DFT results

transition state 2 of the Sn(OH)3-OSn(OH)3 + HF2⁻ reaction in aqueous solution (Sn–O scission, cluster model of SnO2), 6 further explicit waters, etchant at 1 mol/L, a path on which the metal first binds the new group; at this point: Sn-F forms | ωB97M-V/SMD//B3LYP-D4 | Sn-O Wiberg bond order (bond to the leaving group): 0.43 | intrinsic atomic orbital charge on the central Sn: 2.00 e | intrinsic atomic orbital charge on the leaving O: -0.87 e | Sn-F Wiberg bond order (forming bond): 0.06
a-InGaO (In:Ga = 1:5), O atom (bonded to 3 Ga; 3.05 Å from the defect) at interstitial H (charge -1; as H on metal; nearest metals Ga at 1.5 Å, Ga at 2.3 Å, Ga at 2.9 Å, Ga at 3.3 Å and In at 3.4 Å) | HSE06 on r2SCAN geometries (remark: such values missed their lab check; a learned potential made the glass; usually not the lowest form at this charge) | quadrupole coupling C_Q of ¹⁷O: 4.67 MHz